Computed values

PBE predicts that a 2D sheet of GaIn3Te4 (+3% equibiaxial in-plane strain) has a valence band maximum below the vacuum level of 5.30 eV. PBE gives a 2D sheet of InS (-0.5% equibiaxial in-plane strain) a valence band maximum below the vacuum level of 5.76 eV. PBEsol gives a 2D sheet of HfSe2 a valence band maximum below the vacuum level of 5.46 eV. HSE06@PBE gives a sheet of Sn5S9Se (remark: doubtful) a valence band maximum below the vacuum level of 6.89 eV.